DFT results

[harmonic transition-state theory on r²SCAN+rVV10//rev-vdW-DF2] the reaction Ir(Cp)* + O* → Ir(cyclo[CCHCHCHCH])* + OH* on Ir(111) (remark: the same calculation in rev-vdW-DF2 missed its lab check on barriers): log10 of the forward rate coefficient in s⁻¹ per surface site at 200 °C, for unit coverages of the reactants = -6.8, log10 of the forward rate coefficient in s⁻¹ per surface site at 300 °C, for unit coverages of the reactants = -3.4, log10 of the forward rate coefficient in s⁻¹ per surface site at 400 °C, for unit coverages of the reactants = -1.1, log10 kb (s⁻¹ per site, unit coverages) at 300 °C = 5.0
[harmonic transition-state theory on r²SCAN+rVV10//rev-vdW-DF2] reaction Ru(acac)(CO)* → Ru(acac)* + CO* on Ru(0001), acac: acetylacetonate (remark: the same calculation in rev-vdW-DF2 missed its lab check on barriers): log10 of the forward rate constant in s⁻¹ at 200 °C = 11.6, log10 of the forward rate constant in s⁻¹ at 300 °C = 11.6, log10 of the forward rate constant in s⁻¹ at 400 °C = 11.6, log10 kb (s⁻¹ per site, unit coverages) at 300 °C = 12.2
[harmonic transition-state theory on RPBE//rev-vdW-DF2] the reaction CH3CHCH2* → CH2CHCH2* + H* on Rh(111): log10 of the forward rate constant in s⁻¹ at 200 °C = 8.2, log10 of the forward rate constant in s⁻¹ at 300 °C = 9.0, log10 of the forward rate constant in s⁻¹ at 400 °C = 9.5, log10 kb (s⁻¹ per site, unit coverages) at 300 °C = 6.8, log10 of the reactive sticking coefficient at 300 °C = -5.9
[harmonic transition-state theory on RPBE//rev-vdW-DF2] the reaction SiHBr3* → SiBr3* + H* on Mo(110) (remark: it probably has a faster way to split; the saddle is mainly another motion than the bond's breaking; further bonds break past the saddle; the reactant is unbound in this method, so this means little): log10 of the forward rate constant in s⁻¹ at 200 °C = 13.0, log10 of the forward rate constant in s⁻¹ at 300 °C = 13.1, log10 of the forward rate constant in s⁻¹ at 400 °C = 13.1
[harmonic transition-state theory on r²SCAN+rVV10//rev-vdW-DF2] *Al(C2H5)Cl2 → *AlCl2 + *C2H5 on the Al-terminated (110) facet of Al3Ta (remark: the same calculation in rev-vdW-DF2 missed its lab check on barriers; the saddle is mainly another motion than the bond's breaking): log10 of the forward rate constant in s⁻¹ at 200 °C = 4.7, log10 of the forward rate constant in s⁻¹ at 300 °C = 6.1, log10 of the forward rate constant in s⁻¹ at 400 °C = 7.0, log10 kb (s⁻¹ per site, unit coverages) at 300 °C = 11.2, log10 of the reactive sticking coefficient at 300 °C = 0.0
[harmonic transition-state theory on rev-vdW-DF2] surface reaction HCN_ads → CH_ads + N_ads on RhAl(110), Al/Rh termination (remark: this method missed its lab check on barriers): log10 of the forward rate constant in s⁻¹ at 200 °C = -5.8, log10 of the forward rate constant in s⁻¹ at 300 °C = -2.5, log10 of the forward rate constant in s⁻¹ at 400 °C = -0.2, log10 kb (s⁻¹ per site, unit coverages) at 300 °C = 4.0, log10 of the reactive sticking coefficient at 300 °C = -7.9
[harmonic transition-state theory on optB88-vdW//rev-vdW-DF2] the reaction SiI2CH3* → CH3* + SiI2* on Si-terminated NbSi2(10-12) (remark: the same calculation in rev-vdW-DF2 missed its lab check on barriers): log10 of the forward rate constant in s⁻¹ at 200 °C = 0.1, log10 of the forward rate constant in s⁻¹ at 300 °C = 2.2, log10 of the forward rate constant in s⁻¹ at 400 °C = 3.8
[harmonic transition-state theory on optB88-vdW//rev-vdW-DF2] surface reaction CH3CHC(CH)CHCHCH_ads → CHCHCHCCH_ads + CH3CH_ads on CoSi2(111), Si termination (remark: the same calculation in rev-vdW-DF2 missed its lab check on barriers): log10 of the forward rate constant in s⁻¹ at 200 °C = 3.2, log10 of the forward rate constant in s⁻¹ at 300 °C = 5.0, log10 of the forward rate constant in s⁻¹ at 400 °C = 6.3, log10 kb (s⁻¹ per site, unit coverages) at 300 °C = 4.3
[harmonic transition-state theory on optB88-vdW//rev-vdW-DF2] elementary step SiH3CH3* + * → SiH2CH3* + H* on tetragonal MoSi2(112) with Si termination (remark: the same calculation in rev-vdW-DF2 missed its lab check on barriers): log10 of the forward rate constant in s⁻¹ at 200 °C = 7.5, log10 of the forward rate constant in s⁻¹ at 300 °C = 8.2, log10 of the forward rate constant in s⁻¹ at 400 °C = 8.7, log10 kb (s⁻¹ per site, unit coverages) at 300 °C = -0.1, log10 of the reactive sticking coefficient at 300 °C = -3.4
[harmonic transition-state theory on RPBE//rev-vdW-DF2] reaction cyclo[CH2CH2CH2CH2CHCH]* → cyclo[CH2CH2CH2CHCHCH]* + H* on Si-terminated Mo3Si(110) (remark: the reactant is unbound in this method, so this means little): log10 of the forward rate constant in s⁻¹ at 200 °C = 4.1, log10 of the forward rate constant in s⁻¹ at 300 °C = 5.4, log10 of the forward rate constant in s⁻¹ at 400 °C = 6.3
[harmonic transition-state theory on RPBE//rev-vdW-DF2] the reaction CH3CH(CH3)OH* → CH3CH(CH3)O* + H* on Cu(111) (remark: the reactant is unbound in this method, so this means little): log10 of the forward rate constant in s⁻¹ at 200 °C = 0.6, log10 of the forward rate constant in s⁻¹ at 300 °C = 2.7, log10 of the forward rate constant in s⁻¹ at 400 °C = 4.3
[harmonic transition-state theory on rev-vdW-DF2] cyclo[CH2CH2CH2CHCH]* → cyclo[CH2CH2CHCHCH]* + H* on Al/Ir-terminated IrAl(110) (remark: this method missed its lab check on barriers): log10 of the forward rate constant in s⁻¹ at 200 °C = 5.6, log10 of the forward rate constant in s⁻¹ at 300 °C = 7.0, log10 of the forward rate constant in s⁻¹ at 400 °C = 7.9, log10 kb (s⁻¹ per site, unit coverages) at 300 °C = 4.6, log10 of the reactive sticking coefficient at 300 °C = -0.1
[harmonic transition-state theory on r²SCAN+rVV10//rev-vdW-DF2] reaction Ni(tmeda)Cl2* + SiI3* → Ni(tmeda)Cl* + SiClI3* on Si-terminated NiSi2(111), tmeda: tetramethylethylenediamine (remark: the same calculation in rev-vdW-DF2 missed its lab check on barriers; the path may rise further; only an estimate, as no saddle converged): log10 of the forward rate coefficient in s⁻¹ per surface site at 200 °C, for unit coverages of the reactants = 1.2, log10 of the forward rate coefficient in s⁻¹ per surface site at 300 °C, for unit coverages of the reactants = 3.1, log10 of the forward rate coefficient in s⁻¹ per surface site at 400 °C, for unit coverages of the reactants = 4.4, log10 kb (s⁻¹ per site, unit coverages) at 300 °C = 1.7
[harmonic transition-state theory on r²SCAN+rVV10//rev-vdW-DF2] Pt(CO)* dissociation into Pt* and CO* on Si-terminated PtSi(011) (b < a < c setting) (remark: the same calculation in rev-vdW-DF2 missed its lab check on barriers): log10 of the forward rate constant in s⁻¹ at 200 °C = -4.5, log10 of the forward rate constant in s⁻¹ at 300 °C = -1.5, log10 of the forward rate constant in s⁻¹ at 400 °C = 0.6, log10 kb (s⁻¹ per site, unit coverages) at 300 °C = 11.5
[harmonic transition-state theory on rev-vdW-DF2] the reaction SiClF3* → SiClF2* + F* on Ni/Si-terminated NiSi(111) (remark: this method missed its lab check on barriers; the saddle is mainly another motion than the bond's breaking): log10 of the forward rate constant in s⁻¹ at 200 °C = 5.0, log10 of the forward rate constant in s⁻¹ at 300 °C = 6.2, log10 of the forward rate constant in s⁻¹ at 400 °C = 7.0, log10 kb (s⁻¹ per site, unit coverages) at 300 °C = -3.3, log10 of the reactive sticking coefficient at 300 °C = -7.4
[harmonic transition-state theory on RPBE//rev-vdW-DF2] formation of F* and H* from HF* on the Ru/Si-terminated (110) slab of RuSi in its CsCl-type phase: log10 of the forward rate constant in s⁻¹ at 200 °C = 4.2, log10 of the forward rate constant in s⁻¹ at 300 °C = 5.4, log10 of the forward rate constant in s⁻¹ at 400 °C = 6.2, log10 kb (s⁻¹ per site, unit coverages) at 300 °C = 0.6, log10 of the reactive sticking coefficient at 300 °C = -7.7
[harmonic transition-state theory on optB88-vdW//rev-vdW-DF2] surface step CH3NC(CH3)NC* + O* → CH2NC(CH3)NC* + OH* on the (111) face of nickel (remark: the same calculation in rev-vdW-DF2 missed its lab check on barriers): log10 of the forward rate coefficient in s⁻¹ per surface site at 200 °C, for unit coverages of the reactants = 0.4, log10 of the forward rate coefficient in s⁻¹ per surface site at 300 °C, for unit coverages of the reactants = 2.4, log10 of the forward rate coefficient in s⁻¹ per surface site at 400 °C, for unit coverages of the reactants = 3.9, log10 kb (s⁻¹ per site, unit coverages) at 300 °C = 5.0
[harmonic transition-state theory on r²SCAN+rVV10//rev-vdW-DF2] reaction Al(CH3CH(CH2)CH3)(hfac)* → Al(CH3CH(CH2)CH3)* + hfac* on Al-terminated θ-CuAl2(001), hfac: hexafluoroacetylacetonate (remark: the same calculation in rev-vdW-DF2 missed its lab check on barriers; the barrier may be too low, as DFT didn't follow the whole path): log10 of the forward rate constant in s⁻¹ at 200 °C = -1.7, log10 of the forward rate constant in s⁻¹ at 300 °C = 1.0, log10 of the forward rate constant in s⁻¹ at 400 °C = 2.9
[harmonic transition-state theory on r²SCAN+rVV10//rev-vdW-DF2] dissociation step *Co(CH2CHCH2)(CO) → *Co(CH2CHCH2) + *CO on the (110) facet of CoAl terminated by both Al and Co (remark: the same calculation in rev-vdW-DF2 missed its lab check on barriers; the energy of spin polarization is rev-vdW-DF2's; the program warned about an electronic state; may be too high, as its change with spin is borrowed; the slab's lower magnetic state isn't used): log10 of the forward rate constant in s⁻¹ at 200 °C = 9.9, log10 of the forward rate constant in s⁻¹ at 300 °C = 10.5, log10 of the forward rate constant in s⁻¹ at 400 °C = 11.0, log10 kb (s⁻¹ per site, unit coverages) at 300 °C = 7.1
[harmonic transition-state theory on rev-vdW-DF2] elementary step Mo(NH)F6* + H* → Mo(NH)F5* + HF* on β-Mo2N(001) with mixed Mo/N termination (remark: this method missed its lab check on barriers; only an estimate, as no saddle converged): log10 of the forward rate coefficient in s⁻¹ per surface site at 200 °C, for unit coverages of the reactants = 0.2, log10 of the forward rate coefficient in s⁻¹ per surface site at 300 °C, for unit coverages of the reactants = 2.6, log10 of the forward rate coefficient in s⁻¹ per surface site at 400 °C, for unit coverages of the reactants = 4.3, log10 kb (s⁻¹ per site, unit coverages) at 300 °C = 2.7
[harmonic transition-state theory on RPBE//rev-vdW-DF2] elementary step SiCl2F2* + * → SiClF2* + Cl* on tetragonal WSi2(112) with Si termination (remark: the saddle is mainly another motion than the bond's breaking; the reactant is unbound in this method, so this means little): log10 of the forward rate constant in s⁻¹ at 200 °C = 5.1, log10 of the forward rate constant in s⁻¹ at 300 °C = 6.3, log10 of the forward rate constant in s⁻¹ at 400 °C = 7.2
[harmonic transition-state theory on r²SCAN+rVV10//rev-vdW-DF2] surface reaction TiBr4* + AlCl3* ⟶ AlBrCl3* + TiBr3* on the Al-terminated Al3Ti(110) slab (remark: the same calculation in rev-vdW-DF2 missed its lab check on barriers; may include the slab's own magnetism; the program warned about an electronic state; close to its periodic image, so may depend on the cell's size): log10 of the forward rate coefficient in s⁻¹ per surface site at 200 °C, for unit coverages of the reactants = 1.6, log10 of the forward rate coefficient in s⁻¹ per surface site at 300 °C, for unit coverages of the reactants = 3.5, log10 of the forward rate coefficient in s⁻¹ per surface site at 400 °C, for unit coverages of the reactants = 5.0, log10 kb (s⁻¹ per site, unit coverages) at 300 °C = 11.1
[harmonic transition-state theory on optB88-vdW//rev-vdW-DF2] the reaction Al(CH3)2ClF* → Al(CH3)ClF* + CH3* on Al-terminated RuAl(100) (remark: the same calculation in rev-vdW-DF2 missed its lab check on barriers): log10 of the forward rate constant in s⁻¹ at 200 °C = 5.9, log10 of the forward rate constant in s⁻¹ at 300 °C = 6.9, log10 of the forward rate constant in s⁻¹ at 400 °C = 7.6, log10 kb (s⁻¹ per site, unit coverages) at 300 °C = 6.9
[harmonic transition-state theory on rev-vdW-DF2] elementary step Ta(HCl)(NH)(ad) → Ta(NH)(ad) + HCl(ad) on ε-TaN(10-11) terminated by N atoms (remark: this method missed its lab check on barriers; a lower path, on which other bonds change too, may exist; a reactant or product has no intact minimum; further bonds break past the saddle): log10 of the forward rate constant in s⁻¹ at 200 °C = 6.5, log10 of the forward rate constant in s⁻¹ at 300 °C = 7.6, log10 of the forward rate constant in s⁻¹ at 400 °C = 8.5